Crystal; Space group; Case; Theory; Remark; Result
triclinic ZnCd2MgO4; P1; neutral Mg vacancy defect, 32-atom host supercell, chemical potentials taken from the elemental phases; PBEsol; doubtful: it relaxed to a cell whose proportions differ from the given one's by over 8%; ΔE_f 8.4 eV
HfInSe2; R3m; -; PBEsol; -; "density of states within about 0.2 eV of the Fermi energy 0.419 states/eV per atom; ⟨v_F⟩ 4.993 10⁵ m/s"
monoclinic HgIn4SeTe2; P2/m; Hg-site Sb, substituted fraction x = 1/4; PBEsol; -; substitution energy E_sub 0.0 eV
tetragonal Fe4Mn3(001); I4/mmm; t_film = 9.8 Å; PBEsol; -; electron work function 3.9 eV
PdNi2Zn3; P4/mmm; -; HSE06; doubtful: it includes the strain energy of another functional's geometry; ΔE_f -0.4 eV atom⁻¹
monoclinic Sr4PSbI2; P2/m; Sb-site Ge, substituted fraction x = 1/4; r²SCAN; -; "lattice parameter a 8.143 angstrom; lattice constant b 4.622 angstrom; c 8.350 angstrom; average nearest-neighbor distance at the 6-coordinate dopant site 3.129 angstrom; ΔV/V (per-atom volumes) -1.000 %"
TaCl4; C2/m; neutral Cl vacancy (site 1 of 3), 40-atom cell; HSE12; -; "theoretical occupied-unoccupied gap 1.388 eV; net μ_spin per cell 1 Bohr magnetons; largest atomic spin magnetic moment 0.255 Bohr magnetons"
trigonal Ni3CaSr; P3m1; -; PBEsol; -; ΔE_f -0.1 eV atom⁻¹
tetragonal Pt5Ni3Si8Ge8; I4/mmm; -; PBEsol; -; volume 16 Å3/atom
tetragonal AlPt3; P4/mbm; Al-site Fe, substituted fraction x = 1/8; r²SCAN; -; substitution energy E_sub 2.0 eV
cubic AlCuIrTi; F-43m; -; PBEsol; -; ΔE_f -0.6 eV atom⁻¹
epsilon-FeSi; P213; Cu substituting for Si, 1 in 16; PBEsol; doubtful; substitution energy E_sub 2.5 eV
trigonal Zn2CaSrSi2(11-20); P-3m1; t_film = 8.4 Å; r²SCAN; -; theoretical band-gap energy 0.6 eV
orthorhombic PtYSi; Pnma; Y-site Hf, substituted fraction x = 1/8; HSE06; -; density of states within about 0.4 eV of the Fermi energy 0.295 states/eV per atom
tetragonal Pd2SrP4(100); I4/mmm; t_film = 13.8 Å; PBEsol; -; γ_surf 0.7 J/m2
trigonal Ta2SrBa3O9; P-3m1; O-site H (6-fold site), substituted fraction x = 1/27; HSE06; -; "theoretical max. energy gap near E_F 4.821 eV; theoretical occupied-unoccupied gap 0.000 eV"
tetragonal NiPt2Co(100); I4/mmm; t_film = 7.5 Å; HSE06; doubtful: the cells may be in different spin or electronic states, so their differences needn't come from the stated change; electron work function 4.7 eV
CsHgBrI2; P21/m; (010) surface, 16.8 Å film; r²SCAN; -; valence band maximum below the vacuum level 6.3 eV
In8Te3Se3S2; -; sheet; HSE06; -; ΔE_f -0.6 eV atom⁻¹
rhombohedral BiCsSTe; R3m; neutral Cs vacancy defect, 28-atom host supercell, chemical potentials taken from the elemental phases; LDA; doubtful: it includes the strain energy of another functional's geometry; ΔE_f 3.1 eV
orthorhombic AlPtIr2Mo12; Pmm2; neutral Ir-on-Mo antisite (next to 4 Ir and 10 Mo), 32-site supercell; PBEsol; -; density of states within about 0.4 eV of the Fermi energy 0.796 states/eV per atom
rhombohedral GeAs2Te4; R-3m; sheet, 1 monolayer; r²SCAN+rVV10; -; conduction-band effective mass 0.06 m_e
tetragonal MnRb2Br4; I4/mmm; Rb-site Ba, substituted fraction x = 1/8; AM05; doubtful; "net μ_spin per cell 0.026 Bohr magnetons; largest atomic spin magnetic moment 4.136 Bohr magnetons"
MnAg3F7; -; (010) film, ≈11-Å-thick layer, indices in the ordered crystal's lattice basis; HSE06; -; largest atomic spin magnetic moment 2.698 Bohr magnetons